First-principles data

Q: What does PET-OMat-S (machine-learned potential) give for Ir₄Co₄RhHf₃ (P2/m, monoclinic)?
A: The shear modulus (Hill average) is 113.6 GPa, the Young's modulus (Hill average) is 289.2 GPa, the Poisson's ratio (Hill average) is 0.273, the longitudinal speed of sound in a polycrystal is 4.794 km/s, the transverse speed of sound in a polycrystal is 2.680 km/s and the elastic Debye temperature is 365.4 K.

Q: What does MACE-MPA-0 (machine-learned potential) give for GaNiPtCu (P4/nmm, tetragonal)?
A: The shear modulus (Hill average) is 54.14 GPa, the Young's modulus (Hill average) is 146.9 GPa, the elastic constant C11 is 234.4 GPa, the elastic constant C12 is 135.1 GPa, the elastic constant C13 is 156.9 GPa and the elastic constant C33 is 183.1 GPa.

Q: What does PET-OMat-S (machine-learned potential) give for Sr₂PI (R3̄m, rhombohedral) (using the Sr₂AsI cell parameters)?
A: The shear modulus (Hill average) is 15.31 GPa, the Young's modulus (Hill average) is 37.51 GPa, the elastic constant C11 is 50.45 GPa, the elastic constant C12 is 11.22 GPa, the elastic constant C13 is 11.74 GPa and the elastic constant C33 is 36.64 GPa.

Q: What does PET-OMat-S (machine-learned potential) give for Ba4CuAuSb2 (P4/mmm)?
A: The shear modulus (Hill average) is 14.49 GPa, the Young's modulus (Hill average) is 37.27 GPa, the elastic constant C11 is 47.41 GPa, the elastic constant C12 is 24.20 GPa, the elastic constant C13 is 15.57 GPa and the elastic constant C33 is 55.79 GPa.

Task: estimate the PET-OMat-S (machine-learned potential) result for W₂CrCN₂ (I4/mmm, tetragonal).
Answer: shear modulus (Hill average) 147.9 GPa, Young's modulus (Hill average) 384.5 GPa, elastic constant C11 571.7 GPa, elastic constant C12 250.8 GPa, elastic constant C13 180.4 GPa and elastic constant C33 531.6 GPa

Task: estimate the MACE-MPA-0 (machine-learned potential) result for Pt₅Cr (P4/mmm, tetragonal).
Answer: shear modulus (Hill average) 70.15 GPa, Young's modulus (Hill average) 191.2 GPa, elastic constant C11 351.8 GPa, elastic constant C12 142.4 GPa, elastic constant C13 197.4 GPa and elastic constant C33 318.0 GPa

Task: estimate the r²SCAN result for TlPdSr (P6̄2m, hexagonal).
Answer: shear modulus (Hill average) 22.16 GPa, Young's modulus (Hill average) 58.54 GPa, elastic constant C11 80.36 GPa, elastic constant C12 41.88 GPa, elastic constant C13 43.76 GPa and elastic constant C33 71.83 GPa

Task: estimate the MACE-MPA-0 (machine-learned potential) result for Pt₂SrSiGe (I4mm, tetragonal).
Answer: shear modulus (Hill average) 15.60 GPa, Young's modulus (Hill average) 43.75 GPa, elastic constant C11 136.1 GPa, elastic constant C12 24.40 GPa, elastic constant C13 62.25 GPa and elastic constant C33 102.9 GPa